When V_{Sn}^0 in cubic SnRu [No. 221] (Sn-rich case, periodic cell with 32 atoms) is calculated with revTPSS (remark: doubtful: it includes the strain energy of another functional's geometry), the ΔEf is 2.43 eV.
We ran HSE06 on a neutral Si vacancy (site 1 of 3) in Si7C [I-42m] (32-atom cell, Si-rich) (remark: doubtful: it includes the strain energy of another functional's geometry) and found that its ΔEf is 3.88 eV.
When the (10-11) surface of rhombohedral strontium titanate [No. 148] (4.4-Å-thick slab) is calculated with PET-OMat-S (machine-learned potential), the γ_surf is 0.52 J/m^2.
When rhombohedral InSbO3 [No. 160] is calculated with r²SCAN (remark: doubtful: it includes the strain energy of another functional's geometry), the E_f is -1.60 eV per atom.
We ran r²SCAN on monoclinic Nb2Hf2C3 [No. 12] and found that its calculated E_gap is 0.00 eV.
When the (001) surface of orthorhombic Sc5Si2Te2 [No. 64] (10.8-Å-thick slab) is calculated with r²SCAN, the WF is 2.85 eV.
When monoclinic Cu2MgSiSTe3 [No. 8] is calculated with HSE06, the harmonic mean of the directional hole effective masses is 0.359 m_0.
We ran optPBE-vdW on BaMgBi2O5 [Immm] and found that its mean atomic volume is 15.4 Å^3/atom.